Within transition-state theory on rev-vdW-DF2//r²SCAN+rVV10 (no better than guessing on published processes), the initial uptake of MoCl5 with no inhibitor on native copper oxide, modeled as Cu2O(100) with 5.6 bridging OH groups per nm², versus amorphous SiO2 with 4.1 OH groups per nm² (precursor partial pressure 10 Pa) (remark: this method missed its lab check on sticking probabilities; first steps on ideal surfaces, not a film's selectivity; one patch of a glass that a learned potential made; the slab has a lower form; this approach missed its lab check on selectivity; uptake on SiO2 may be too low; uptake on oxidised Cu may be too high) is found to have an orders of magnitude in uptake-rate ratio, oxidized Cu over SiO2, at 250 °C of 2.0, an orders of magnitude in uptake-rate ratio, oxidized Cu over SiO2, at 400 °C of 2.5 and an orders of magnitude in uptake-rate ratio, oxidized Cu over SiO2, at 550 °C of 2.8.